Computed values

With r2SCAN, we obtain for CaMg3H4N4 in P2 (remark: doubtful: the cell and its end members may not have kept one structure) an energy of mixing from MgHN and CaHN in the Ama2 structure of 58.51 meV/atom.